Computed values

A (101) slab of Mn-Pd-Al compound MnPd4Al5 (space group P4/mmm, no. 123) (11.8 Å thin film) was studied in PBEsol, where its work function φ equals 4.40 eV.

BiO12Ra2Sb3 (space group C2, no. 5) was studied in PET-MAD-S 1.6 (machine-learned potential), where its bulk modulus equals 81 GPa.

Within rVV10, Zr2TiS6 (space group C2/m) is found to have a bulk modulus of 40 GPa.

Within PBEsol, ScCr3W2 (space group Cm) is found to have an E_f of 0.23 eV per atom.

Within HSE06, Hf4Zr2C3O2 (space group C2) is found to have a mean atomic volume of 13.3 Å³ per atom.

MnP-type molybdenum monoarsenide (space group Pnma, no. 62) was studied in HSE06, where its E_f equals -0.30 eV per atom.

Within HSE06, Be2Cu4Sn2PS7 (space group Imm2) (close pair) is found to have a calculated maximum gap around the Fermi energy of 0.466 eV and a calculated HOMO-LUMO energy gap ΔEHL of 0.000 eV.

A neutral hafnium vacancy defect (site 1 of 2) in hafnium zirconium nitride (Hf3Zr4N7) (space group C2/m, no. 12) (42 atoms/cell) was studied in HSE12, where its DOS within ~0.4 eV of EF equals 0.232 states/eV per atom.